Simulation summary

Mg₂VO₃(PO₄) (Cm), at 300 K by r²SCAN => lattice thermal conductivity within one 100 nm grain (a) 2.4 W/(m K), lattice thermal conductivity within one 100 nm grain (b) 2.2 W/(m K), lattice thermal conductivity within one 100 nm grain (c) 2.5 W/(m K)
SrBeF4 (P21/c), at 300 K by r²SCAN => lattice thermal conductivity within one 100 nm grain (a) 1.2 W/(m K), lattice thermal conductivity within one 100 nm grain (b) 1.2 W/(m K), lattice thermal conductivity within one 100 nm grain (c) 1.2 W/(m K)
SrBi₆O₄(PO₄)₄ (P1̄), at 300 K by r²SCAN => lattice thermal conductivity within one 100 nm grain (a) 1.1 W/(m K), lattice thermal conductivity within one 100 nm grain (b) 0.90 W/(m K), lattice thermal conductivity within one 100 nm grain (c) 0.95 W/(m K)
BaGd₂PtO₅ (P4/mbm), at 300 K by r²SCAN => lattice thermal conductivity within one 100 nm grain (a) 2.3 W/(m K), lattice thermal conductivity within one 100 nm grain (b) 2.3 W/(m K), lattice thermal conductivity within one 100 nm grain (c) 3.0 W/(m K)
Ca₃Zn₂P₄ (C2/m), at 600 K by r²SCAN => lattice thermal conductivity within one 100 nm grain (a) 1.4 W/(m K), lattice thermal conductivity within one 100 nm grain (b) 2.1 W/(m K), lattice thermal conductivity within one 100 nm grain (c) 1.4 W/(m K)
K2NaAlP2 (Ibam), at 300 K by r2SCAN+rVV10 => lattice thermal conductivity within one 100 nm grain (a) 2.2 W/(m K), lattice thermal conductivity within one 100 nm grain (b) 1.4 W/(m K), lattice thermal conductivity within one 100 nm grain (c) 3.2 W/(m K)
potassium metaplumbate (K₂PbO₃) (P6₃/mcm), at 300 K by r²SCAN => lattice thermal conductivity within one 100 nm grain (a) 2.9 W/(m K), lattice thermal conductivity within one 100 nm grain (b) 2.9 W/(m K), lattice thermal conductivity within one 100 nm grain (c) 1.8 W/(m K)
MgMnGa₂O₆ (R3), at 300 K by r2SCAN+U => lattice thermal conductivity within one 100 nm grain (a) 6.7 W/(m K), lattice thermal conductivity within one 100 nm grain (b) 6.7 W/(m K), lattice thermal conductivity within one 100 nm grain (c) 6.4 W/(m K)
Mn2SiO4 (Pnma), at 600 K by r2SCAN+U => lattice thermal conductivity within one 100 nm grain (a) 1.3 W/(m K), lattice thermal conductivity within one 100 nm grain (b) 2.3 W/(m K), lattice thermal conductivity within one 100 nm grain (c) 2.4 W/(m K)
ordered CdTe₀.₂₅Se₀.₇₅ (R3m), at 300 K by r2SCAN+rVV10 => lattice thermal conductivity within one 100 nm grain (a) 2.2 W/(m K), lattice thermal conductivity within one 100 nm grain (b) 2.2 W/(m K), lattice thermal conductivity within one 100 nm grain (c) 1.6 W/(m K)
AgInSiSe₄ (I4̄), at 300 K by r2SCAN+rVV10 => lattice thermal conductivity within one 100 nm grain (a) 1.2 W/(m K), lattice thermal conductivity within one 100 nm grain (b) 1.2 W/(m K), lattice thermal conductivity within one 100 nm grain (c) 1.1 W/(m K)
Li₃CeSb₂ (P3̄m1), at 600 K by r²SCAN => lattice thermal conductivity within one 100 nm grain (a) 1.8 W/(m K), lattice thermal conductivity within one 100 nm grain (b) 1.8 W/(m K), lattice thermal conductivity within one 100 nm grain (c) 1.4 W/(m K)
Cu₂CdSiSe₂S₂ (Fmm2), at 300 K by r²SCAN => lattice thermal conductivity within one 100 nm grain (a) 1.8 W/(m K), lattice thermal conductivity within one 100 nm grain (b) 1.8 W/(m K), lattice thermal conductivity within one 100 nm grain (c) 1.3 W/(m K)
CrTiWO₆ (P4₂nm), at 600 K by r2SCAN+U => lattice thermal conductivity within one 100 nm grain (a) 3.5 W/(m K), lattice thermal conductivity within one 100 nm grain (b) 3.5 W/(m K), lattice thermal conductivity within one 100 nm grain (c) 3.4 W/(m K)
MnP-type zirconium monotelluride, at 600 K by r²SCAN (remark: metallic, and in good metals electrons carry most of the heat; by r2SCAN, their part is 9.1 W/(m K) at 300 K; the lattice part leaves out scattering by electrons, so may be too high) => lattice thermal conductivity within one 100 nm grain (a) 3.4 W/(m K), lattice thermal conductivity within one 100 nm grain (b) 2.6 W/(m K), lattice thermal conductivity within one 100 nm grain (c) 2.2 W/(m K)
SrCo₂(AsO₄)₂ (P1̄), at 300 K by r2SCAN+U => lattice thermal conductivity within one 100 nm grain (a) 1.4 W/(m K), lattice thermal conductivity within one 100 nm grain (b) 1.2 W/(m K), lattice thermal conductivity within one 100 nm grain (c) 1.2 W/(m K)
manganese(II) chromate (MnCrO₄) (Cmcm), at 600 K by r2SCAN+U => lattice thermal conductivity within one 100 nm grain (a) 3.5 W/(m K), lattice thermal conductivity within one 100 nm grain (b) 2.2 W/(m K), lattice thermal conductivity within one 100 nm grain (c) 2.5 W/(m K)
ordered Sc₂Te₂.₅S₀.₅ (C2/m), at 600 K by r2SCAN+rVV10 (remark: metallic, and in good metals electrons carry most of the heat; the lattice part leaves out scattering by electrons, so may be too high) => lattice thermal conductivity within one 100 nm grain (a) 0.85 W/(m K), lattice thermal conductivity within one 100 nm grain (b) 1.5 W/(m K), lattice thermal conductivity within one 100 nm grain (c) 0.64 W/(m K)
FeAs3O9 (Cc), at 600 K by r2SCAN+U => lattice thermal conductivity within one 100 nm grain (a) 1.4 W/(m K), lattice thermal conductivity within one 100 nm grain (b) 1.3 W/(m K), lattice thermal conductivity within one 100 nm grain (c) 1.2 W/(m K)
SrCaF4 (I41/amd), at 300 K by r²SCAN => lattice thermal conductivity within one 100 nm grain (a) 3.6 W/(m K), lattice thermal conductivity within one 100 nm grain (b) 3.6 W/(m K), lattice thermal conductivity within one 100 nm grain (c) 3.8 W/(m K)
Cs₄ZrO₄ (P2₁/c), at 300 K by r2SCAN+rVV10 => lattice thermal conductivity within one 100 nm grain (a) 0.52 W/(m K), lattice thermal conductivity within one 100 nm grain (b) 0.53 W/(m K), lattice thermal conductivity within one 100 nm grain (c) 0.60 W/(m K)
BeP2 (P41212), at 600 K by r²SCAN => lattice thermal conductivity within one 100 nm grain (a) 12 W/(m K), lattice thermal conductivity within one 100 nm grain (b) 12 W/(m K), lattice thermal conductivity within one 100 nm grain (c) 7.2 W/(m K)
Ba₄Fe₂S₄I₅ (I4/m), at 600 K by r2SCAN+rVV10 => lattice thermal conductivity within one 100 nm grain (a) 0.42 W/(m K), lattice thermal conductivity within one 100 nm grain (b) 0.42 W/(m K), lattice thermal conductivity within one 100 nm grain (c) 0.59 W/(m K)
KNaTiO₃ (C2/c), at 300 K by r²SCAN => lattice thermal conductivity within one 100 nm grain (a) 2.7 W/(m K), lattice thermal conductivity within one 100 nm grain (b) 2.4 W/(m K), lattice thermal conductivity within one 100 nm grain (c) 5.2 W/(m K)